DFT (LDA) predicts that TiAg5 in P4/mmm has a cell volume per atom of 16.0 Å^3/atom.

r2SCAN+D3(BJ) gives Sn2TiSe4Te2 in C2/m (at 4.5 GPa) a cell volume per atom of 24.2 Å^3/atom.

vdW-DF3-opt1 predicts that TaTiMn in Imma has a N(E) within ~0.2 eV of E_F of 0.755 states/eV per atom.

DFT-PBEsol predicts that TiWC in Cm has a Θ_D (elastic) of 517.9 K.